Calculated properties

Sr2SnBiP2 (P4mm) by PET-OMat-S (machine-learned potential) → stiffness matrix element C44 12.28 GPa
ordered GaS0.5Se0.5 (P-6m2) by r2SCAN+D3(BJ) → stiffness matrix element C44 9.15 GPa, VRH Poisson's ratio 0.242
NaLiTa2O6 (R3) by MACE-MPA-0 (machine-learned potential) → stiffness matrix element C44 65.37 GPa, maximum zone-centre vibrational frequency of the computational cell 916.8 cm-1, VRH Poisson's ratio 0.222, vL (polycrystal) 5.347 km/s, speed of sound (shear waves, polycrystal) 3.197 km/s, Debye temperature from elastic wave velocities 463.8 K
Ti2CuAl (P4/mmm) by EAM (force field) → stiffness matrix element C44 45.19 GPa, VRH Poisson's ratio 0.357
YNbN2S (P-6m2) by PBEsol → stiffness matrix element C44 77.27 GPa
CoPt3Ni2 (P4/mmm) by EAM (force field) → stiffness matrix element C44 89.77 GPa, VRH Poisson's ratio 0.376, vL (polycrystal) 4.253 km/s, speed of sound (shear waves, polycrystal) 1.897 km/s, Debye temperature from elastic wave velocities 273.1 K
PbSn2SSe2 (P-3m1) by PBEsol (remark: doubtful) → stiffness matrix element C44 51.83 GPa, VRH Poisson's ratio 0.263, vL (polycrystal) 3.847 km/s, speed of sound (shear waves, polycrystal) 2.183 km/s, Debye temperature from elastic wave velocities 244.3 K
GaAlNP (R3m) by PBE → stiffness matrix element C44 51.71 GPa